Simulation summary

Cu₂AsS₃ (Cmc2₁) by r2SCAN => ρ 4.19 g/cm^3, energy above the convex hull of competing phases 72 meV atom⁻¹, cohesive energy of the solid 3.49 eV/atom, DOS at EF 0.56 per eV per atom
Cu₂AlSi₂ (P4/nmm) by r2SCAN => ρ 4.90 g/cm^3, energy above the convex hull of competing phases 268 meV atom⁻¹, cohesive energy of the solid 4.01 eV/atom, DOS at EF 0.24 per eV per atom
PbIn₂Te₄ (Cccm) by r2SCAN+rVV10 => ρ 6.52 g/cm^3, energy above the convex hull of competing phases 27 meV atom⁻¹, cohesive energy of the solid 3.05 eV/atom
Ni₄Al₃Ge (R3) by r2SCAN => ρ 6.69 g/cm^3, energy above the convex hull of competing phases 29 meV atom⁻¹, cohesive energy of the solid 4.70 eV/atom, DOS at EF 0.24 per eV per atom
Ta₃Te₂ (I4/mmm) by r2SCAN+D4 => ρ 11.72 g/cm^3, energy above the convex hull of competing phases 25 meV atom⁻¹, DOS at EF 0.46 per eV per atom
CuAuSiO₃ (Cm), spin polarization neglected by r2SCAN => ρ 6.82 g/cm^3, cohesive energy of the solid 4.85 eV/atom
Ni₂NbGa (P6₃/mmc) by r2SCAN => ρ 8.70 g/cm^3, energy above the convex hull of competing phases -17 meV atom⁻¹, cohesive energy of the solid 5.04 eV/atom, DOS at EF 0.59 per eV per atom
YSF (P63/mmc) by r2SCAN+rVV10 => ρ 3.96 g/cm^3, energy above the convex hull of competing phases 66 meV atom⁻¹, cohesive energy of the solid 6.09 eV/atom [observed: density 3.97 g/cm³ (hexagonal β, X-ray density)]
La3BiO (Pm-3m) by r2SCAN+rVV10 => ρ 8.29 g/cm^3, energy above the convex hull of competing phases 99 meV atom⁻¹, cohesive energy of the solid 5.33 eV/atom, DOS at EF 1.01 per eV per atom
Cu₂SiS₃ (Cmc2₁) by r2SCAN+rVV10 => ρ 4.03 g/cm^3, energy above the convex hull of competing phases 6 meV atom⁻¹, cohesive energy of the solid 4.27 eV/atom [observed: density 3.81 g/cm³ (high-temperature form)]
AgCd₂InS₄ (Cm) by r2SCAN => ρ 4.77 g/cm^3, energy above the convex hull of competing phases 24 meV atom⁻¹, cohesive energy of the solid 3.07 eV/atom
KCa(CO₃)F (potassium calcium fluorocarbonate) (P6̄m2) by r2SCAN => ρ 2.64 g/cm^3, energy above the convex hull of competing phases 0 meV atom⁻¹, cohesive energy of the solid 5.47 eV/atom
IrGeAs (P2₁/c) by r2SCAN+rVV10 => ρ 11.13 g/cm^3, energy above the convex hull of competing phases 2 meV atom⁻¹, cohesive energy of the solid 5.32 eV/atom, DOS at EF 0.03 per eV per atom
SnSi₃ (Pm3̄m) by r2SCAN => ρ 4.63 g/cm^3, energy above the convex hull of competing phases 845 meV atom⁻¹, cohesive energy of the solid 3.47 eV/atom, DOS at EF 0.39 per eV per atom
Ag₂HgGeS₄ (Pc) by r2SCAN+rVV10 => ρ 5.63 g/cm^3, energy above the convex hull of competing phases -6 meV atom⁻¹, cohesive energy of the solid 3.22 eV/atom [observed: Ag2HgGeS4 (orthorhombic): density 5.629 g/cm³ (X-ray density)]
CsBaBi₂ (Pmmm) by r2SCAN => ρ 6.29 g/cm^3, energy above the convex hull of competing phases 20 meV atom⁻¹, cohesive energy of the solid 2.61 eV/atom, DOS at EF 0.36 per eV per atom